Relaxed structures from a DFT study of interstitial Ni at the Si core of the Frank partial of vacancy type in SiC (P63mc)

They can include metastable forms and reference structures, such as a clean host or a free molecule. Learned potentials proposed many of the starting structures, and made any amorphous part.

The defect in the perfect supercell (C384NiSi384, charge +2, net moment 2 μB), relaxed in r2SCAN:
769
Lattice="15.992 -20.1532 0 15.992 20.1532 0 0 0 12.3107" pbc="T T T"
C 17.774 -15.729 -0.001
C 10.66 -13.223 0
C 15.992 -13.223 0
C 21.324 -13.225 -0.001
Si 14.215 -12.589 -0.001
C 8.884 -10.701 0
C 14.215 -10.699 0
C 19.546 -10.699 0
Si 10.661 -10.075 0
Si 15.992 -10.073 0
Si 21.323 -10.076 0
C 10.662 -8.188 0
C 15.992 -8.187 0
C 21.322 -8.188 0
Si 7.111 -7.561 -0.001
Si 12.439 -7.556 0
Si 17.769 -7.556 0
Si 23.098 -7.559 0
C 7.112 -5.666 -0.001
C 12.439 -5.663 0
C 17.768 -5.663 0
C 23.098 -5.664 0
Si 10.664 -5.04 -0.001
Si 15.991 -5.039 -0.001
Si 21.32 -5.04 0
C 10.664 -3.151 -0.001
C 15.992 -3.151 0
C 21.32 -3.151 0
Si 14.216 -2.519 -0.001
Si 19.542 -2.52 0
C 8.888 -0.626 -0.001
C 14.215 -0.625 0
C 19.543 -0.626 0
Si 10.666 -0.001 0
Si 15.991 -0.002 0
Si 21.316 -0.001 0
C 10.663 1.887 -0.001
C 15.991 1.887 0
C 21.32 1.887 0
Si 7.117 2.522 -0.001
Si 12.441 2.518 0
Si 17.767 2.518 0
Si 23.093 2.52 0
C 7.11 4.414 -0.001
C 12.439 4.412 0
C 17.768 4.412 0
C 23.098 4.413 0
Si 10.663 5.037 -0.001
Si 15.991 5.035 -0.001
Si 21.319 5.037 0
Si 26.646 5.046 -0.001
C 10.661 6.925 0
C 15.992 6.924 0
C 21.322 6.925 0
Si 8.885 7.557 -0.001
Si 14.215 7.553 -0.001
Si 19.545 7.554 -0.001
Si 24.873 7.56 0
C 14.215 9.448 0
C 19.547 9.449 -0.001
C 8.883 9.45 0
Si 10.66 10.071 0
Si 15.992 10.068 0
Si 21.324 10.072 -0.001
C 10.659 11.96 0
C 15.993 11.959 -0.001
Si 12.435 12.584 -0.001
Si 17.772 12.583 -0.001
C 17.774 14.48 -0.001
Si 15.103 -17.623 1.539
C 15.103 -15.738 1.538
Si 13.324 -15.106 1.538
Si 18.665 -15.103 1.538
C 13.327 -13.224 1.539
C 18.659 -13.221 1.538
Si 11.547 -12.591 1.538
Si 16.882 -12.589 1.538
C 11.55 -10.7 1.539
C 16.881 -10.699 1.539
C 22.211 -10.701 1.539
Si 7.996 -10.078 1.539
Si 13.327 -10.074 1.539
Si 18.658 -10.074 1.539
C 7.997 -8.19 1.538
C 13.327 -8.188 1.538
C 18.657 -8.188 1.539
C 23.987 -8.19 1.539
Si 9.775 -7.558 1.539
Si 15.104 -7.556 1.539
Si 20.433 -7.557 1.539
Si 25.763 -7.562 1.539
C 9.775 -5.664 1.538
C 15.104 -5.663 1.539
C 20.433 -5.663 1.539
C 25.763 -5.665 1.539
Si 8 -5.042 1.538
Si 13.327 -5.039 1.538
Si 18.656 -5.039 1.538
Si 23.984 -5.042 1.539
C 2.7 -3.182 1.539
C 8.001 -3.152 1.538
C 13.328 -3.151 1.539
C 18.656 -3.151 1.539
C 23.985 -3.152 1.539
C 29.304 -3.169 1.539
Si 6.228 -2.523 1.538
Si 11.552 -2.52 1.538
Si 16.879 -2.519 1.538
Si 22.205 -2.521 1.539
Si 27.528 -2.535 1.539
Ni 31.139 -0.921 1.539
C 0.997 -0.656 1.545
C 6.226 -0.626 1.538
C 11.551 -0.626 1.538
C 16.879 -0.626 1.539
C 22.206 -0.626 1.539
C 27.5 -0.631 1.54
Si 2.724 0.018 1.537
Si 8.006 -0.001 1.539
Si 13.328 -0.002 1.539
Si 18.654 -0.001 1.539
Si 23.976 0 1.539
Si 29.187 0.079 1.532
C 2.674 1.898 1.538
C 7.999 1.887 1.538
C 13.327 1.887 1.538
C 18.656 1.887 1.539
C 23.984 1.888 1.539
C 29.304 1.918 1.538
Si 4.459 2.53 1.538
Si 9.778 2.519 1.539
Si 15.104 2.518 1.539
Si 20.43 2.519 1.539
Si 25.755 2.524 1.539
C 4.447 4.419 1.538
C 9.774 4.413 1.538
C 15.103 4.412 1.539
C 20.433 4.412 1.539
C 25.763 4.416 1.539
Si 7.999 5.039 1.538
Si 13.327 5.036 1.538
Si 18.655 5.036 1.538
Si 23.983 5.04 1.538
C 7.997 6.926 1.538
C 13.326 6.924 1.539
C 18.657 6.924 1.539
C 23.987 6.926 1.539
Si 6.221 7.56 1.538
Si 11.55 7.554 1.538
Si 16.88 7.553 1.538
Si 22.209 7.556 1.538
C 11.549 9.449 1.539
C 16.881 9.448 1.539
C 22.212 9.45 1.539
Si 7.996 10.075 1.539
Si 13.326 10.069 1.539
Si 18.659 10.069 1.539
C 13.325 11.959 1.539
C 18.66 11.958 1.538
Si 15.103 12.583 1.539
Si 20.441 12.585 1.539
C 15.103 14.482 1.539
C 20.446 14.478 1.538
Si 13.319 15.089 1.539
Si 18.673 15.085 1.538
Si 16.93 17.56 1.54
C 16.001 -18.225 3.093
Si 17.793 -17.61 3.082
C 17.774 -15.728 3.077
Si 15.994 -15.106 3.079
C 10.66 -13.224 3.078
C 15.992 -13.223 3.077
C 21.324 -13.225 3.078
Si 14.215 -12.589 3.078
Si 19.549 -12.59 3.078
C 8.884 -10.701 3.078
C 14.215 -10.699 3.078
C 19.546 -10.699 3.078
Si 10.661 -10.075 3.078
Si 15.992 -10.073 3.078
Si 21.323 -10.076 3.078
C 10.662 -8.188 3.077
C 15.992 -8.187 3.077
C 21.322 -8.188 3.078
Si 7.111 -7.561 3.078
Si 12.439 -7.556 3.078
Si 17.769 -7.556 3.078
Si 23.098 -7.559 3.078
C 7.112 -5.666 3.078
C 12.439 -5.663 3.077
C 17.768 -5.663 3.077
C 23.098 -5.664 3.078
Si 5.338 -5.046 3.078
Si 10.664 -5.04 3.077
Si 15.991 -5.038 3.077
Si 21.32 -5.04 3.077
Si 26.648 -5.047 3.079
C 5.34 -3.155 3.078
C 10.664 -3.151 3.077
C 15.992 -3.151 3.078
C 21.32 -3.151 3.078
C 26.648 -3.153 3.08
Si 3.569 -2.528 3.081
Si 8.889 -2.521 3.077
Si 14.216 -2.519 3.077
Si 19.542 -2.52 3.077
Si 24.867 -2.523 3.079
C 3.569 -0.628 3.082
C 8.888 -0.626 3.077
C 14.215 -0.625 3.077
C 19.543 -0.626 3.078
C 24.863 -0.626 3.081
Si 5.352 0.002 3.08
Si 10.666 -0.001 3.078
Si 15.991 -0.002 3.078
Si 21.316 -0.001 3.078
Si 26.625 0.004 3.093
C 5.336 1.889 3.078
C 10.663 1.887 3.077
C 15.991 1.887 3.077
C 21.32 1.887 3.078
C 26.647 1.89 3.08
Si 7.117 2.522 3.078
Si 12.441 2.518 3.078
Si 17.767 2.518 3.078
Si 23.093 2.52 3.078
Si 28.412 2.542 3.091
C 7.11 4.414 3.077
C 12.439 4.412 3.077
C 17.768 4.412 3.078
C 23.098 4.414 3.078
C 28.427 4.424 3.08
Si 5.336 5.043 3.078
Si 10.663 5.037 3.077
Si 15.991 5.035 3.077
Si 21.319 5.037 3.077
Si 26.646 5.046 3.078
C 10.661 6.924 3.077
C 15.992 6.924 3.078
C 21.322 6.925 3.078
Si 8.885 7.557 3.077
Si 14.215 7.553 3.077
Si 19.545 7.554 3.078
Si 24.873 7.56 3.077
C 14.215 9.448 3.078
C 19.547 9.449 3.078
C 8.883 9.45 3.078
Si 10.66 10.071 3.078
Si 15.992 10.068 3.078
Si 21.324 10.072 3.079
C 10.659 11.96 3.078
C 15.993 11.959 3.078
C 21.325 11.96 3.079
Si 12.435 12.584 3.079
Si 17.772 12.583 3.079
C 12.434 14.48 3.081
C 17.774 14.48 3.078
Si 15.995 15.086 3.083
C 16 16.98 3.089
Si 14.194 17.573 3.113
Si 16.041 -20.057 3.223
C 30.169 -0.64 3.156
Si 15.095 -17.606 4.636
C 15.101 -15.726 4.62
Si 13.322 -15.102 4.62
Si 18.663 -15.106 4.619
C 13.326 -13.22 4.617
C 18.659 -13.223 4.617
Si 11.547 -12.59 4.617
Si 16.882 -12.59 4.617
C 11.55 -10.699 4.617
C 16.881 -10.699 4.616
C 22.211 -10.701 4.617
Si 7.996 -10.078 4.617
Si 13.326 -10.074 4.617
Si 18.658 -10.074 4.617
C 7.997 -8.19 4.617
C 13.327 -8.188 4.616
C 18.657 -8.188 4.616
C 23.986 -8.19 4.617
Si 9.775 -7.558 4.617
Si 15.104 -7.556 4.617
Si 20.433 -7.557 4.617
Si 25.762 -7.563 4.617
C 9.775 -5.664 4.616
C 15.104 -5.663 4.616
C 20.433 -5.663 4.616
C 25.762 -5.666 4.617
Si 8 -5.041 4.616
Si 13.327 -5.039 4.616
Si 18.655 -5.039 4.616
Si 23.983 -5.042 4.617
C 2.671 -3.153 4.617
C 8.001 -3.152 4.617
C 13.328 -3.151 4.616
C 18.656 -3.151 4.616
C 23.984 -3.152 4.617
C 29.304 -3.176 4.638
Si 6.228 -2.522 4.618
Si 11.552 -2.52 4.616
Si 16.879 -2.519 4.616
Si 22.205 -2.521 4.617
Si 27.529 -2.527 4.622
C 6.227 -0.626 4.618
C 11.552 -0.626 4.616
C 16.879 -0.626 4.616
C 22.204 -0.626 4.618
C 27.526 -0.627 4.624
Si 2.698 0.005 4.628
Si 8.006 -0.001 4.617
Si 13.329 -0.001 4.617
Si 18.654 -0.001 4.617
Si 23.975 0 4.62
C 2.672 1.89 4.618
C 8 1.887 4.616
C 13.327 1.887 4.616
C 18.655 1.887 4.616
C 23.983 1.888 4.617
C 29.314 1.898 4.62
Si 4.455 2.525 4.619
Si 9.778 2.519 4.617
Si 15.104 2.518 4.617
Si 20.43 2.519 4.617
Si 25.754 2.525 4.62
C 4.445 4.416 4.616
C 9.774 4.413 4.616
C 15.103 4.412 4.616
C 20.433 4.413 4.616
C 25.762 4.416 4.617
Si 7.999 5.039 4.616
Si 13.327 5.036 4.616
Si 18.655 5.036 4.616
Si 23.983 5.04 4.617
C 7.997 6.926 4.616
C 13.326 6.924 4.616
C 18.657 6.924 4.617
C 23.987 6.926 4.617
Si 6.221 7.559 4.617
Si 11.55 7.554 4.616
Si 16.88 7.553 4.616
Si 22.209 7.557 4.617
C 11.549 9.449 4.617
C 16.881 9.448 4.617
C 22.212 9.45 4.617
Si 7.996 10.075 4.617
Si 13.326 10.068 4.617
Si 18.658 10.07 4.617
C 13.325 11.958 4.617
C 18.659 11.96 4.617
Si 15.103 12.582 4.619
Si 20.437 12.59 4.617
C 15.101 14.479 4.62
C 20.438 14.487 4.616
Si 13.319 15.088 4.625
Si 18.662 15.105 4.617
Si 16.888 17.617 4.624
C 0.918 -0.63 4.658
Si 29.283 0.018 4.651
Si 15.989 -20.148 6.179
C 15.992 -18.262 6.158
Si 17.774 -17.627 6.158
C 17.769 -15.736 6.154
Si 15.994 -15.104 6.158
C 10.66 -13.224 6.155
C 15.993 -13.221 6.156
C 21.324 -13.226 6.155
Si 14.215 -12.589 6.156
Si 19.548 -12.591 6.156
C 8.885 -10.701 6.155
C 14.215 -10.698 6.155
C 19.546 -10.699 6.155
Si 10.661 -10.075 6.156
Si 15.992 -10.073 6.155
Si 21.323 -10.076 6.156
C 10.662 -8.188 6.155
C 15.992 -8.187 6.155
C 21.321 -8.189 6.155
Si 7.11 -7.56 6.155
Si 12.439 -7.556 6.155
Si 17.769 -7.556 6.155
Si 23.097 -7.559 6.155
C 7.11 -5.664 6.155
C 12.44 -5.663 6.155
C 17.768 -5.663 6.155
C 23.097 -5.665 6.155
Si 5.335 -5.043 6.155
Si 10.664 -5.04 6.155
Si 15.992 -5.038 6.155
Si 21.319 -5.04 6.155
Si 26.647 -5.047 6.157
C 5.336 -3.153 6.155
C 10.664 -3.151 6.155
C 15.992 -3.151 6.155
C 21.319 -3.152 6.155
C 26.646 -3.155 6.158
Si 3.563 -2.523 6.157
Si 8.89 -2.521 6.155
Si 14.216 -2.519 6.155
Si 19.542 -2.52 6.155
Si 24.867 -2.523 6.157
C 3.567 -0.626 6.161
C 8.889 -0.626 6.155
C 14.215 -0.625 6.155
C 19.542 -0.626 6.155
C 24.867 -0.626 6.157
C 30.205 -0.627 6.158
Si 5.346 0 6.158
Si 10.667 -0.001 6.155
Si 15.991 -0.002 6.155
Si 21.315 -0.001 6.156
Si 26.636 0.002 6.163
C 5.336 1.888 6.156
C 10.664 1.887 6.155
C 15.991 1.887 6.155
C 21.319 1.887 6.155
C 26.648 1.89 6.157
Si 7.115 2.521 6.156
Si 12.441 2.518 6.155
Si 17.767 2.518 6.155
Si 23.092 2.521 6.156
Si 28.419 2.531 6.162
C 7.11 4.414 6.155
C 12.439 4.412 6.155
C 17.768 4.412 6.155
C 23.097 4.414 6.155
C 28.427 4.42 6.156
Si 5.335 5.041 6.155
Si 10.663 5.037 6.155
Si 15.991 5.035 6.155
Si 21.319 5.037 6.155
Si 26.648 5.044 6.156
C 10.662 6.924 6.155
C 15.992 6.923 6.155
C 21.322 6.925 6.155
Si 8.885 7.556 6.155
Si 14.215 7.553 6.155
Si 19.545 7.555 6.155
Si 24.874 7.559 6.155
C 14.215 9.448 6.155
C 19.546 9.449 6.156
C 8.883 9.45 6.155
Si 10.66 10.071 6.156
Si 15.993 10.069 6.156
Si 21.323 10.073 6.156
C 10.659 11.96 6.156
C 15.993 11.959 6.156
C 21.324 11.963 6.155
Si 12.435 12.584 6.158
Si 17.77 12.589 6.156
C 12.432 14.479 6.16
C 17.769 14.488 6.155
Si 15.992 15.104 6.156
C 15.991 17 6.157
Si 14.212 17.625 6.162
Si 15.1 -17.623 7.694
C 15.102 -15.734 7.694
Si 13.324 -15.106 7.693
Si 18.661 -15.11 7.693
C 13.326 -13.222 7.694
C 18.658 -13.225 7.694
Si 11.548 -12.591 7.694
Si 16.883 -12.589 7.694
C 11.55 -10.699 7.694
C 16.881 -10.698 7.694
C 22.211 -10.701 7.694
Si 7.996 -10.077 7.694
Si 13.326 -10.074 7.694
Si 18.658 -10.074 7.694
C 7.997 -8.189 7.694
C 13.327 -8.187 7.694
C 18.657 -8.187 7.694
C 23.986 -8.191 7.694
Si 9.774 -7.558 7.694
Si 15.104 -7.556 7.694
Si 20.433 -7.557 7.694
Si 25.761 -7.563 7.694
C 9.775 -5.664 7.694
C 15.104 -5.663 7.694
C 20.433 -5.663 7.694
C 25.76 -5.667 7.694
Si 8 -5.041 7.693
Si 13.327 -5.039 7.693
Si 18.655 -5.039 7.694
Si 23.982 -5.043 7.694
C 2.668 -3.151 7.694
C 8 -3.152 7.694
C 13.328 -3.151 7.694
C 18.655 -3.151 7.694
C 23.982 -3.153 7.694
C 29.314 -3.156 7.694
Si 6.227 -2.522 7.693
Si 11.553 -2.52 7.693
Si 16.879 -2.519 7.694
Si 22.204 -2.521 7.694
Si 27.534 -2.524 7.694
C 0.894 -0.627 7.695
C 6.228 -0.626 7.694
C 11.552 -0.626 7.694
C 16.878 -0.626 7.694
C 22.205 -0.626 7.694
C 27.536 -0.626 7.694
Si 2.676 0.002 7.694
Si 8.006 -0.001 7.694
Si 13.329 -0.001 7.694
Si 18.653 -0.001 7.695
Si 23.976 0 7.695
Si 29.306 0.003 7.693
C 2.668 1.888 7.693
C 8 1.887 7.694
C 13.327 1.887 7.694
C 18.655 1.887 7.694
C 23.983 1.888 7.694
C 29.316 1.891 7.694
Si 4.449 2.522 7.694
Si 9.778 2.519 7.694
Si 15.104 2.518 7.694
Si 20.43 2.519 7.694
Si 25.755 2.524 7.694
C 4.444 4.415 7.693
C 9.774 4.413 7.694
C 15.104 4.412 7.694
C 20.433 4.413 7.694
C 25.762 4.416 7.694
Si 7.999 5.038 7.693
Si 13.327 5.036 7.693
Si 18.655 5.036 7.694
Si 23.983 5.04 7.694
C 7.997 6.926 7.694
C 13.327 6.924 7.694
C 18.657 6.924 7.694
C 23.987 6.927 7.694
Si 6.221 7.559 7.693
Si 11.55 7.554 7.694
Si 16.88 7.553 7.694
Si 22.209 7.557 7.694
C 11.549 9.449 7.694
C 16.881 9.448 7.694
C 22.212 9.451 7.694
Si 7.995 10.074 7.694
Si 13.327 10.068 7.694
Si 18.658 10.072 7.694
C 13.327 11.957 7.694
C 18.658 11.962 7.694
Si 15.103 12.587 7.694
Si 20.436 12.592 7.694
C 15.102 14.486 7.694
C 20.436 14.489 7.694
Si 13.323 15.103 7.694
Si 18.66 15.109 7.693
Si 16.884 17.627 7.694
Si 15.989 -20.148 9.21
C 15.992 -18.262 9.23
Si 17.774 -17.627 9.23
C 17.769 -15.736 9.232
Si 15.994 -15.104 9.229
C 10.66 -13.224 9.233
C 15.993 -13.221 9.232
C 21.324 -13.226 9.232
Si 14.215 -12.589 9.232
Si 19.548 -12.591 9.232
C 8.885 -10.701 9.233
C 14.215 -10.698 9.233
C 19.546 -10.7 9.233
Si 10.661 -10.075 9.233
Si 15.992 -10.073 9.233
Si 21.323 -10.076 9.233
C 10.662 -8.188 9.232
C 15.992 -8.187 9.233
C 21.321 -8.189 9.233
Si 7.11 -7.56 9.233
Si 12.439 -7.556 9.233
Si 17.769 -7.556 9.233
Si 23.097 -7.559 9.233
C 7.11 -5.664 9.232
C 12.44 -5.663 9.233
C 17.768 -5.663 9.233
C 23.097 -5.665 9.233
Si 5.335 -5.043 9.232
Si 10.664 -5.04 9.232
Si 15.992 -5.038 9.232
Si 21.319 -5.04 9.233
Si 26.647 -5.047 9.231
C 5.335 -3.153 9.232
C 10.664 -3.151 9.232
C 15.992 -3.151 9.233
C 21.319 -3.152 9.233
C 26.647 -3.155 9.23
Si 3.563 -2.523 9.23
Si 8.89 -2.521 9.232
Si 14.216 -2.519 9.232
Si 19.542 -2.52 9.233
Si 24.867 -2.522 9.231
C 3.567 -0.626 9.227
C 8.889 -0.626 9.232
C 14.215 -0.625 9.233
C 19.542 -0.626 9.233
C 24.867 -0.626 9.231
C 30.205 -0.626 9.228
Si 5.345 0 9.229
Si 10.667 -0.001 9.233
Si 15.991 -0.001 9.233
Si 21.315 -0.001 9.233
Si 26.636 0.002 9.225
C 5.336 1.888 9.231
C 10.664 1.887 9.232
C 15.991 1.887 9.233
C 21.319 1.887 9.233
C 26.648 1.89 9.232
Si 7.115 2.521 9.232
Si 12.441 2.518 9.233
Si 17.767 2.518 9.233
Si 23.092 2.521 9.233
Si 28.419 2.531 9.226
C 7.11 4.414 9.232
C 12.439 4.412 9.233
C 17.768 4.412 9.233
C 23.097 4.414 9.233
C 28.427 4.42 9.231
Si 5.335 5.041 9.231
Si 10.663 5.037 9.232
Si 15.991 5.035 9.232
Si 21.319 5.037 9.232
Si 26.647 5.044 9.232
C 10.662 6.924 9.233
C 15.992 6.923 9.233
C 21.322 6.925 9.233
Si 8.885 7.556 9.232
Si 14.215 7.553 9.232
Si 19.545 7.555 9.232
Si 24.874 7.559 9.232
C 14.215 9.448 9.233
C 19.546 9.45 9.232
C 8.883 9.45 9.233
Si 10.66 10.071 9.233
Si 15.993 10.069 9.233
Si 21.323 10.073 9.233
C 10.659 11.96 9.233
C 15.993 11.959 9.232
C 21.324 11.963 9.232
Si 12.435 12.584 9.231
Si 17.77 12.589 9.233
C 12.432 14.479 9.228
C 17.769 14.488 9.233
Si 15.992 15.104 9.231
C 15.991 17 9.231
Si 14.212 17.625 9.226
C 0.916 -0.63 10.733
Si 29.284 0.019 10.735
Si 15.095 -17.606 10.752
C 15.101 -15.726 10.768
Si 13.322 -15.101 10.768
Si 18.663 -15.106 10.768
C 13.326 -13.22 10.771
C 18.659 -13.223 10.771
Si 11.547 -12.59 10.771
Si 16.882 -12.59 10.771
C 11.55 -10.699 10.772
C 16.881 -10.699 10.772
C 22.211 -10.701 10.771
Si 7.996 -10.078 10.772
Si 13.326 -10.074 10.772
Si 18.658 -10.074 10.772
C 7.997 -8.19 10.771
C 13.327 -8.188 10.772
C 18.657 -8.188 10.772
C 23.986 -8.19 10.772
Si 9.775 -7.558 10.772
Si 15.104 -7.556 10.772
Si 20.433 -7.557 10.772
Si 25.762 -7.563 10.772
C 9.775 -5.664 10.771
C 15.104 -5.663 10.772
C 20.433 -5.663 10.772
C 25.762 -5.666 10.771
Si 8 -5.042 10.77
Si 13.327 -5.039 10.771
Si 18.655 -5.039 10.771
Si 23.983 -5.042 10.771
C 2.671 -3.153 10.771
C 8.001 -3.152 10.771
C 13.328 -3.151 10.772
C 18.656 -3.151 10.772
C 23.984 -3.152 10.771
C 29.304 -3.176 10.75
Si 6.228 -2.522 10.769
Si 11.552 -2.52 10.771
Si 16.879 -2.519 10.771
Si 22.205 -2.521 10.771
Si 27.529 -2.527 10.766
C 6.227 -0.627 10.769
C 11.552 -0.626 10.772
C 16.879 -0.626 10.772
C 22.205 -0.626 10.771
C 27.527 -0.626 10.765
Si 2.698 0.005 10.76
Si 8.006 0 10.771
Si 13.329 -0.001 10.772
Si 18.654 -0.001 10.772
Si 23.975 0 10.769
C 2.672 1.89 10.769
C 8 1.887 10.771
C 13.327 1.887 10.771
C 18.655 1.887 10.772
C 23.983 1.888 10.771
C 29.314 1.899 10.768
Si 4.454 2.525 10.769
Si 9.778 2.519 10.771
Si 15.104 2.518 10.772
Si 20.43 2.519 10.772
Si 25.754 2.525 10.768
C 4.445 4.416 10.771
C 9.774 4.413 10.771
C 15.103 4.412 10.772
C 20.433 4.413 10.772
C 25.762 4.416 10.771
Si 7.999 5.039 10.77
Si 13.327 5.036 10.771
Si 18.655 5.036 10.771
Si 23.983 5.04 10.771
C 7.997 6.926 10.771
C 13.326 6.924 10.772
C 18.657 6.924 10.772
C 23.987 6.926 10.772
Si 6.221 7.559 10.771
Si 11.55 7.554 10.771
Si 16.88 7.553 10.771
Si 22.209 7.557 10.771
C 11.549 9.449 10.772
C 16.881 9.448 10.771
C 22.212 9.45 10.771
Si 7.996 10.075 10.772
Si 13.326 10.068 10.772
Si 18.658 10.07 10.771
C 13.325 11.958 10.771
C 18.659 11.96 10.77
Si 15.103 12.582 10.77
Si 20.437 12.59 10.771
C 15.101 14.479 10.768
C 20.437 14.487 10.771
Si 13.319 15.088 10.763
Si 18.662 15.105 10.77
Si 16.888 17.617 10.764
Si 16.032 -20.058 12.164
C 30.164 -0.637 12.234
C 16 -18.226 12.296
Si 17.793 -17.611 12.305
Si 15.994 -15.106 12.309
Si 19.549 -12.59 12.309
Si 5.338 -5.046 12.309
Si 26.648 -5.047 12.309
C 5.34 -3.155 12.309
C 26.648 -3.153 12.308
Si 3.569 -2.528 12.306
Si 8.889 -2.521 12.309
Si 24.867 -2.523 12.309
C 3.57 -0.628 12.304
C 24.863 -0.626 12.308
Si 5.352 0.001 12.308
Si 26.625 0.004 12.296
C 5.336 1.889 12.309
C 26.647 1.89 12.309
Si 28.412 2.542 12.297
C 28.427 4.425 12.308
Si 5.336 5.043 12.309
C 21.325 11.96 12.309
C 12.434 14.481 12.307
Si 15.995 15.086 12.305
C 16 16.981 12.3
Si 14.193 17.574 12.275
